Computed values

r²SCAN predicts that Sc6GaAs2 [P-62m, #189] has a B0 of 83 GPa.